Simulation summary

HfO2 (Pca21), C on O's site next to Mg on Hf's site, charge +1, spin 1/2, on the O site with 3 Hf at a mean 2.10 Å, about C1 symmetry, nucleus: Hf with 7 O at 2.10 to 2.29 Å, 2.99 Å from the atom with the most spin | PBEsol on HSE06 geometries (remark: the electron may be partly the host's own; the isotropic part lacks core polarization) | isotropic ¹⁷⁷Hf hyperfine coupling a: 41.5 MHz | axial ¹⁷⁷Hf hyperfine coupling b (A∥ = a + 2b): 2.18 MHz